First-principles data

| formula | symmetry | case | functional | conduction band minimum below the vacuum level [eV] |
|---|---|---|---|---|
| HfZr2SnS8 | Cm | sheet, 1 layer | r2SCAN+rVV10 | 5.58 |